{"formula": "L12 SnNi3", "sg": "Pm-3m", "xc": "r2SCAN+rVV10", "DOS within ~0.4 eV of EF [states/eV per atom]": 0.768}
{"formula": "BeAlGaTe4 (beryllium aluminum gallium telluride)", "sg": "P1", "case": "2/2 superlattice", "xc": "PBEsol", "ΔEf [eV/atom]": -0.34}
{"formula": "Ti2TaVN2 (titanium tantalum vanadium nitride)", "sg": "P4mm", "xc": "r2SCAN", "a-axis lattice constant [Å]": 3.096, "c-axis lattice parameter [Å]": 7.473, "volumetric mass density [g/cm^3]": 8.245, "mean NN distance [Å]": 2.012, "mean interatomic distance between titanium and its 5 nearest neighbouring atoms [Å]": 2.159}
{"formula": "Pb3SnSe2S2", "sg": "Pmm2", "case": "1/1 superlattice", "xc": "r2SCAN", "ΔEf [eV/atom]": -0.59}
{"formula": "intermetallic Pt5Sn", "sg": "Cmmm", "xc": "r2SCAN+SOC", "DOS within ~0.4 eV of EF [states/eV per atom]": 0.722}
{"formula": "MgIrRuCoC", "sg": "Pmmm", "case": "1/1 superlattice", "xc": "LDA", "cell volume per atom [A^3/atom]": 11.9}
{"formula": "intermetallic Mg2PtCu3", "sg": "R-3m", "xc": "HSE06", "remark": "doubtful: it includes the strain energy of another functional's geometry", "ΔEf [eV/atom]": -0.41}
{"formula": "intermetallic Hf4Co2NiPt", "sg": "Pm", "case": "1/1 superlattice", "xc": "MACE-MPA-0 (machine-learned potential)", "compression modulus [GPa]": 156}